First-principles data

[vdW-DF2] atomic sulfur on the bare Rh(111) surface, coverage of 1.01 nm⁻²: shortest S(adsorbate)-Rh(surface) bond length = 2.31 Å